When InYGa (space group P6̄2m) is calculated with WC, the DOS within ~0.4 eV of EF is 0.562 states/eV per atom.